Simulation summary

Formula & Space group & Functional & Calculated direct gap E$_{g}$,dir [eV] \\
\hline
ZnCd5O6 & P31m & HSE06 & 1.227 \\